Within r2SCAN+rVV10, Cs2NbCl4F2 [C2/m] is found to have a formation energy per atom of -2.50 eV atom⁻¹.
GdCd2 [P6/mmm] was studied in r2SCAN, where its formation energy per atom equals -0.37 eV atom⁻¹.